Computed values

compound  space group  case  theory  remark  surface energy [J/m2]  experiment
ordered In0.5Ga0.5Bi  P-4m2, #115  (001) surface, film 14.4 angstroms in thickness  PET-OMat-S (machine-learned potential)  -  0.17  -
SnSi2O6  C2/c, #15  (001) surface, film 7.7 angstroms in thickness  PBE  -  1.75  -
calcium hexaboride (CaB6)  Pm-3m, #221  (110) surface, film 5.8 angstroms in thickness  PBEsol  -  3.04  -
rock-salt lead(II) selenide  -  (110) surface, film 8.6 angstroms in thickness  r2SCAN+SOC  doubtful: it includes the strain energy of another functional's geometry  0.30  -
ordered Ga0.25Al0.75As  P-3m1, #164  (11-20) surface, film 3.7 angstroms in thickness  r²SCAN  doubtful: it includes the strain energy of another functional's geometry  0.21  -
Li-Ni-Cd-In compound LiNiCdIn  F-43m, #216  (110) surface, film 9.0 angstroms in thickness  PBEsol  doubtful: it includes the strain energy of another functional's geometry  1.03  -
ordered Mg0.5Zn0.5O  R-3m, #166  (11-20) surface, film 8.9 angstroms in thickness  PBEsol+D3(BJ)  doubtful: it includes the strain energy of another functional's geometry  2.42  -
InGaPSb  P3m1  (11-20) surface, 6.3 Å film  MACE-MPA-0 (machine-learned potential)  -  0.44  -
BeZn3S3Se  R3m  (11-20) surface, 3.8 Å film  LDA  doubtful: it includes the strain energy of another functional's geometry  0.57  -
Zr-Cu-Sn compound ZrCuSn2  P4/nmm, #129  (100) surface, film 4.1 angstroms in thickness  PBEsol  -  1.09  -
iron nickel boride FeNiB2  Amm2, #38  (010) surface, film 8.6 angstroms in thickness  PBEsol  -  3.30  -
Fe-Co-Ni compound Fe2CoNi  Imm2, #44  (100) surface, film 4.9 angstroms in thickness  PET-OMat-S (machine-learned potential)  -  2.31  -
rutile WO2  P42/mnm  (100) surface, 10.0 Å film  PBEsol  doubtful: it includes the strain energy of another functional's geometry  1.75  -
low quartz (silicon dioxide)  -  (0001) surface, film 5.5 angstroms in thickness  PBE  -  2.20  SiO2 (quartz, P3121): mean surface energy 0.78 J/m² (powder)
molybdenum (Mo)  -  (001) surface, film 7.9 angstroms in thickness  PBE  -  3.32  Mo (bcc, Im-3m): mean surface energy 2.2 J/m²
TaNbN2  P-6m2  (11-20) surface, 8.8 Å film  PET-OMat-S (machine-learned potential)  -  2.67  -
sodium gold telluride NaAuTe  P6_3/mmc, #194  (11-20) surface, film 9.4 angstroms in thickness  LDA  doubtful: it includes the strain energy of another functional's geometry  0.29  -
Ti-Cu-Al compound Ti3Cu2Al  Pmmn, #59  (010) surface, film 16.7 angstroms in thickness  LDA  -  2.32  -
B4N2PAs  P3m1, #156  (11-20) surface, film 5.9 angstroms in thickness  r²SCAN  doubtful: it includes the strain energy of another functional's geometry  -1.55  -
Li-Rh-Al compound LiRhAl2  Fm-3m, #225  (110) surface, film 10.6 angstroms in thickness  PBEsol  -  1.51  -
Cd3SeS2  Cmc2_1, #36  (110) surface, film 18.8 angstroms in thickness  PBEsol  -  0.36  -
C54 titanium digermanide  -  (100) surface, film 3.8 angstroms in thickness  PBE  -  1.36  -
calcium zinc antimonide CaZn2Sb2  P-3m1, #164  (10-11) surface, film 6.9 angstroms in thickness  PBE  -  0.27  -
Sc-Ta-Mn-Co compound ScTaMnCo  P4mm, #99  (110) surface, film 10.8 angstroms in thickness  PBE  doubtful: it includes the strain energy of another functional's geometry  2.19  -